Calculations on MgHf2Co3 (P4/mmm) with r2SCAN yield a bulk modulus B of 112 GPa.
Calculations on LaYNi2Ga2 (P-3m1) with r2SCAN yield a bulk modulus B of 84 GPa.
With r2SCAN, we obtain for ScPtCu4 (F-43m) a bulk modulus B of 162 GPa.
With r2SCAN, we obtain for LaTiAsO2 (Cmcm) a bulk modulus B of 132 GPa.
Calculations on Ba3Fe2SnO9 (P-3m1) with r2SCAN+U yield a bulk modulus B of 144 GPa.
Calculations on Na2Cu(SO4)2·2H2O (P21/c) with r2SCAN yield a bulk modulus B of 46 GPa.
Calculations on Y3PtIn5 (P-62m) with r2SCAN yield a bulk modulus B of 78 GPa.
With r2SCAN, we obtain for SrLa3Au4 (P4/mmm) a bulk modulus B of 65 GPa.
Calculations on AgCrHfS4 (P2/m) with r2SCAN yield a bulk modulus B of 60 GPa.
With r2SCAN, we obtain for ordered Mg7Hf0.5Zr0.5 (Pm) a bulk modulus B of 47 GPa.
With r2SCAN+rVV10, we obtain for ordered CaTe0.75S0.25 (P2/c) a bulk modulus B of 46 GPa.
Calculations on Mg2RhZn (Cmcm) with r2SCAN yield a bulk modulus B of 84 GPa.
With r2SCAN, we obtain for K2C2O4 (Pbam) a bulk modulus B of 36 GPa.
Calculations on InSbSe2 (R-3m) with r2SCAN+rVV10 yield a bulk modulus B of 45 GPa.
Calculations on La3Ga4 (Immm) with r2SCAN yield a bulk modulus B of 56 GPa.
With r2SCAN+rVV10, we obtain for La2Ga2Se (R-3m) a bulk modulus B of 71 GPa.